Calculated properties

crystal	space group	system	theory	remark	result
HfSnTe4	I-4	-	r2SCAN meta-GGA	-	lowest optical-branch frequency at the BZ center (negative for an imaginary mode) 33.86 cm^-1
MgCd2Zn4O7	Cm	-0.5% biaxial strain in the (001) plane	r2SCAN+SOC	-	computed min. direct gap 1.396 eV
Cs2AlCl5	I4mm	-	r2SCAN+D4	-	electron effective mass m* 0.60 m₀
B4P2AsSb	P-4m2	uniaxial strain ε = -3% along [001]	TM	-	energy relative to the unstrained structure 9.390 meV/atom; stress along the uniaxial loading direction (positive for tension) -7.283 GPa
Zn2CdSe3	Cmc21	-	optB86b-vdW	doubtful: it includes the strain energy of another functional's geometry	energy relative to the composition-weighted average of CdSe and ZnSe in their P63mc forms 1.316 meV/atom
SrRh2P2	I4/mmm	-	TPSS	-	density of states N(E) averaged over approximately EF ± 0.2 eV 0.570 states/eV per atom
CdHgZn4S2Te4	C222	-	PET-MAD-S 1.6 (machine-learned potential)	-	bulk modulus B 51 GPa
TaNb5N6	P-62m	-	r2SCAN meta-GGA	-	average volume per atom 10.6 A^3/atom